Calculated properties

HgCd3Te4 in P-4m2, interstitial H / r2SCAN+rVV10 with HSE06 band edges (remark: further charges may be stable) / E(-/+) - E_VBM: 1.09 eV / E_CBM - E(-/+): 0.02 eV
tetragonal silicon disulfide, sulfur self-interstitial / r2SCAN with HSE06 band edges / E(+/2+) - E_VBM: 0.59 eV / E_CBM - E(+/2+): 3.61 eV / E(0/+) - E_VBM: 0.65 eV / E_CBM - E(0/+): 3.55 eV / E(2-/0) - E_VBM: 3.58 eV / E_CBM - E(2-/0): 0.62 eV
double perovskite NbTmBa2O6, thulium antisite on the barium site / HSE (remark: further charges may be stable; 4f levels left out) / E(0/+) - E_VBM: 4.11 eV / E_CBM - E(0/+): 0.39 eV
anosovite-type tantalum(V) nitride, nitrogen-site vacancy, at (0, 0.05, 0.12), Wyckoff 8f / DD-RSH-CAM / E(+/3+) - E_VBM: 2.02 eV / E_CBM - E(+/3+): 0.33 eV
Ga4CdAs4S in R3m, arsenic antisite on the sulfur site / HSE / E(-/0) - E_VBM: 0.04 eV / E_CBM - E(-/0): 1.20 eV
RbAgSe4 in P212121, F on Se's site, site 4a at 0.19 0.86 0.1 / HSE / E(0/+) - E_VBM: 0.57 eV / E_CBM - E(0/+): 1.37 eV / E(-/0) - E_VBM: 0.91 eV / E_CBM - E(-/0): 1.03 eV
HgCu2GeTe2Se2 in C2, fluorine replacing tellurium / HSE / E(0/+) - E_VBM: 0.42 eV / E_CBM - E(0/+): 0.00 eV
CuSr2O2Br in R-3m, bromine-site vacancy / DD-RSH-CAM (remark: further charges may be stable) / E(0/+) - E_VBM: 3.71 eV / E_CBM - E(0/+): 1.81 eV
HfMo2O8 in P-31c, F on O's site, site 12i at 0.05 0.36 0.8 / HSE / E(0/+) - E_VBM: 3.71 eV / E_CBM - E(0/+): 0.95 eV
WAcTmO6 in P312, tungsten antisite on the thulium site / HSE (remark: 4f levels left out) / E(-/0) - E_VBM: 4.17 eV / E_CBM - E(-/0): 0.51 eV / E(2-/-) - E_VBM: 4.35 eV / E_CBM - E(2-/-): 0.33 eV
SnCaSr in Pnma, calcium-site vacancy / r2SCAN with HSE06 band edges / E(-/0) - E_VBM: 0.01 eV / E_CBM - E(-/0): 0.66 eV / E(2-/-) - E_VBM: 0.05 eV / E_CBM - E(2-/-): 0.62 eV
NaPbB5O9 in P21/c, Be on B's site, site 4e at 0.33 0.11 0.73 / r2SCAN with HSE06 band edges / E(0/+) - E_VBM: 0.62 eV / E_CBM - E(0/+): 5.32 eV / E(-/0) - E_VBM: 1.10 eV / E_CBM - E(-/0): 4.85 eV